[r2SCAN+SOC] monoclinic HfZrTi₂Si₈ (hafnium zirconium titanium silicide) (Cm), vanadium replacing Ti, 1 in every 4 substituted (remark: doubtful: it includes the strain energy of another functional's geometry): energy of substitution = 1.1 eV
[PBE] half-Heusler HfNiSn (F4̄3m), Sb_Sn, 1 in every 8 substituted: energy of substitution = 0.0 eV
[PET-OMat-S (machine-learned potential)] zinc-blende AlAs (F4̄3m), Si_As, 1 in every 16 substituted: energy of substitution = 1.8 eV
[LAK] rhombohedral CdHgTe₂ (cadmium mercury telluride) (R3m), Li_Hg, 1 in every 7 substituted (remark: doubtful: it includes the strain energy of another functional's geometry): energy of substitution = -1.2 eV
[AM05] HfOs (R-3m), Nb substituting for Hf, under +2% of biaxial strain in the (111) plane, 1 in 16 (remark: doubtful: it includes the strain energy of another functional's geometry): energy of substitution = 1.1 eV
[r2SCAN] orthorhombic Ti-Mo-Co compound TiMoCo (Ima2), Zn_Co, 1 in every 8 substituted (remark: doubtful: it includes the strain energy of another functional's geometry): energy of substitution = 0.6 eV
[MACE-MPA-0 (machine-learned potential)] rock-salt RbI (Fm-3m), Br substituting for I, 1 in 16: energy of substitution = -0.5 eV
[PBE] rhombohedral Al₂B₃N₅ (R3m), Si_B (site 1 of 3), 1 in every 12 substituted (remark: doubtful: it includes the strain energy of another functional's geometry): energy of substitution = 1.5 eV
[PBE] cubic Au-In-Ga compound AuInGa (F4̄3m), Al_In, 1 in every 8 substituted (remark: doubtful: it includes the strain energy of another functional's geometry): energy of substitution = -0.4 eV
[PBE+D3] rhombohedral Al₂PAs (R3m), S_As, +1.5% biaxial strain in the (0001) plane (cubic {111}), 1 in 7 substituted: energy of substitution = 0.0 eV
[PET-OMat-S (machine-learned potential)] orthorhombic Zn₄S₃Se (Amm2), P_Se, 1 in every 4 substituted: energy of substitution = 1.6 eV
[r2SCAN] Ga5AlAs6 (P3m1), In substituting for Ga (site 2 of 5), 1 in 15 (remark: doubtful: it includes the strain energy of another functional's geometry): energy of substitution = 0.2 eV